First-principles data

According to RPBE on rescaled r2SCAN geometries, the B–vacancy complex in Ti (P6₃/mmc) (remark: not checked against measurements) has a log₁₀ c_v for 50% B trapping at 100 °C (c_v in vacancies per host atom) of -12.4, a log₁₀ c_v for 50% B trapping at 400 °C (c_v in vacancies per host atom) of -7.4 and a log₁₀ c_v for 50% B trapping at 800 °C (c_v in vacancies per host atom) of -5.1.

According to PBEsol on rescaled r2SCAN geometries, B bound to the Ti vacancy in TiAl₃ (I4/mmm) (remark: not checked against measurements; a site further from the vacancy may bind it more) has a log₁₀ c_v for 50% B trapping at 100 °C (c_v in vacancies per host atom) of -5.1, a log₁₀ c_v for 50% B trapping at 400 °C (c_v in vacancies per host atom) of -3.5 and a log₁₀ c_v for 50% B trapping at 800 °C (c_v in vacancies per host atom) of -2.8.

At the PBEsol on rescaled r2SCAN geometries level, B bound to the Ti vacancy in TiC (Fm3̄m) (remark: not checked against measurements; the lone vacancy reconstructs, with host C displaced off the lattice sites) shows a log₁₀ c_v for 50% B trapping at 100 °C (c_v in vacancies per host atom) of -35.8, a log₁₀ c_v for 50% B trapping at 400 °C (c_v in vacancies per host atom) of -20.2 and a log₁₀ c_v for 50% B trapping at 800 °C (c_v in vacancies per host atom) of -13.0.

At the r2SCAN+rVV10 on rescaled r2SCAN geometries level, B bound to the Al vacancy in Ti₂AlC (P6₃/mmc) (remark: not checked against measurements) shows a log₁₀ c_v for 50% B trapping at 100 °C (c_v in vacancies per host atom) of -14.7, a log₁₀ c_v for 50% B trapping at 400 °C (c_v in vacancies per host atom) of -8.8 and a log₁₀ c_v for 50% B trapping at 800 °C (c_v in vacancies per host atom) of -6.1.

According to PBEsol on rescaled r2SCAN geometries, B bound to the Al vacancy in NiAl (Pm3̄m) (remark: not checked against measurements; the lone vacancy reconstructs, with one Ni atom moved from its own site to a site of Al) has a log₁₀ c_v for 50% B trapping at 100 °C (c_v in vacancies per host atom) of -39.6, a log₁₀ c_v for 50% B trapping at 400 °C (c_v in vacancies per host atom) of -22.0 and a log₁₀ c_v for 50% B trapping at 800 °C (c_v in vacancies per host atom) of -13.9.

At the r²SCAN level, B trapped at a vacancy in Ru (P63/mmc) (remark: not checked against measurements) shows a log₁₀ c_v for 50% B trapping at 100 °C (c_v in vacancies per host atom) of -26.2, a log₁₀ c_v for 50% B trapping at 400 °C (c_v in vacancies per host atom) of -15.3 and a log₁₀ c_v for 50% B trapping at 800 °C (c_v in vacancies per host atom) of -10.3.

At the r2SCAN+rVV10 on rescaled r2SCAN geometries level, B bound to the Si vacancy in RhSi (Pnma) (remark: not checked against measurements) shows a log₁₀ c_v for 50% B trapping at 100 °C (c_v in vacancies per host atom) of -35.7, a log₁₀ c_v for 50% B trapping at 400 °C (c_v in vacancies per host atom) of -20.2 and a log₁₀ c_v for 50% B trapping at 800 °C (c_v in vacancies per host atom) of -12.9.